First-principles data

Formula, Space group, Case, Functional, Remark, Result
Rh(CH2CHCH2)3* + O* -> Rh(CH2CHCH2)2(CH2CHCH)* + OH* on Rh (100), -, -, rev-vdW-DF2, "the barrier may be far too high, as the path may not begin at the reactant's lowest pose", "C-H bond length in the transition state (breaking bond) 1.32 Å; H–O distance in the transition state, forming bond 1.34 Å; ν‡ (magnitude of the imaginary frequency, fixed slab) 1328 cm⁻¹; net Bader charge of the adsorbate at the transition state -0.84 e; ZPE(TS) − ZPE(reactant state) -0.09 eV"
H-covered In0.5Ga0.5P(001)-2×2, -, "band of the symmetric P-H stretch of PH2 bonded to P (one mode per cell) at the reacting site after the step PH3(g) + H* → PH2* + H2(g) (at a surface P atom; with one H on each dimer), 1.3 nm² cell", r2SCAN+rVV10, not checked against measurements; the product may have lower forms, surface-normal component of the infrared intensity per cell 8.0 km/mol
P-4m2 InAlP2 doped with 3.4×10^20 cm^-3 Ge on P sites (1.56% substitution), -, "non-SOC calculation, ordered alloy host at its undoped r2SCAN lattice constants, periodic neutral impurity array", TASK on r2SCAN geometries, not checked against measurements, proportion of the CBM wavefunction residing on Ge 0.4 %; conduction band edge spin splitting (minority minus majority) 0.006 eV
SiBrCH3(a) → CH3(a) + SiBr(a) on the tungsten (110) surface, -, -, optB88-vdW//rev-vdW-DF2, "the same calculation in rev-vdW-DF2 missed its lab check; the path may rise further; only an estimate, as no saddle converged", reaction barrier measured from the adsorbed reactant 0.19 eV
Al(dmap)(CH3) adsorbed on Al-terminated θ-CuAl2(001) precovered with 3.3 dmap per nm², -, "1.83 nm² cell, dmap: 1-dimethylamino-2-propoxide", r2SCAN+rVV10//rev-vdW-DF2, the same calculation in rev-vdW-DF2 missed its lab check on clean surfaces, "reaction energy of formation from solid aluminum and the gases CH4, H2O, NH3 and H2 5.30 eV"
α-cristobalite SiO2(101) surface with 4.9 single silanol groups per nm², -, "band of the O-H stretch of weakly hydrogen-bonded OH bonded to Si (one mode per cell) at the reacting site after the step O-HfCl3* + H2Se → O-HfCl2(SeH)* + HCl (earlier: HfCl4 binds at O-H and loses Cl as HCl), supercell cross-section 1.6 nm²", DFT-PBEsol, the product may have lower forms, average length of the stretching bonds 0.998 Å
bixbyite Y2O3(111) with a bridging hydroxyl coverage of 3.1 OH/nm², -, "reaction O-H* + O-Y(C5H5)2* → (O)2Y(C5H5)* + CpH (later ligand exchange; following O-H* + YCp3 → O-Y(C5H5)2* + CpH; the grafted Y is bonded to one O and one OH of the surface), periodic surface cell, 1.94 nm²", rev-vdW-DF2//r2SCAN+rVV10, not checked against measurements, "overall reaction energy, products separated 1.30 eV; reaction energy to infinitely separated products (best site among those sampled) 1.19 eV; reaction energy ΔE before by-product desorption, products adsorbed 1.49 eV"
perovskite BaZrO3 supercell of 8 formula units with 1 Zr vacancy and 2 O vacancies, -, "lowest-energy ordering sampled, stress-free Pm structure, pseudocubic axes labeled so that a ≤ b ≤ c", DFT (LDA), the same calculation in PBEsol on the r2SCAN+rVV10 structure missed its lab check, electronic contribution to the permittivity along a 4.63; high-frequency dielectric constant along b 4.64; optical permittivity ε∞ along c 4.66
BN, F-43m, "S on N's site next to S on N's site, in its lowest form at each charge", hybrid DFT (HSE06), not checked against measurements, "V_rel (q = 0) 21.3 Å3; minimum dE_f/dε over defect orientations for biaxial tensile strain in the (001) plane, charge state 0 -876 meV/%; max. slope of formation energy vs. (001) biaxial tensile strain across orientational variants of the defect, charge 0 -809 meV/%; strain sensitivity of the defect formation energy under [110] uniaxial tensile stress, signed minimum over orientations (q = 0) -459 meV/%; strain derivative of the defect formation energy for uniaxial stress along [110] (tensile strain positive), charge state 0, maximum over defect orientations -360 meV/%"
BaF2(111) surface, -, "reaction Ba(HCOO)* + F* → Ba vacancy + BaF(HCOO)(g) at a top Ba atom (originally bonded to 7 F), 1.48 nm^2 surface supercell", r2SCAN+rVV10, not checked against measurements, E_des of the etch product 5.53 eV
Nb4N3, I4/mmm, "Mn dopant on a N site, lowest-energy inequivalent site", DFT (r2SCAN), -, Bader charge on Mn -1.33 e; atomic magnetic moment of manganese 0 μB; V_rel 11.2 Å3; shortest Mn-Nb interatomic distance 2.27 Å
perovskite SrZrO3 with 1 Mg for Sr in 8 formula units, -, "stress-free, space group Pm, pseudocubic axes a ≤ b ≤ c, single domain at 0 K and fixed strain", DFT (LDA), the same calculation in r2SCAN+rVV10 missed its lab check, mean static dielectric constant ε0 29.5; static εr (E ∥ a) 29.8; static permittivity in the b direction 30.2; c-axis static κ 28.5